Computed values

Compound, Case, Theory, Remark, Thermodynamic charge-state transition energy (+1/0) from the top of the silicon valence band [eV]
N on Si's site with added H near the interface of nitrided SiO2 on Si(001), 7.6 Å on the silicon side of interface no. 1, HISS, one site in one model; one charge is only metastable; the passivant doesn't stay bonded at the defect; the same calculation in HSE06 missed its lab check, -0.22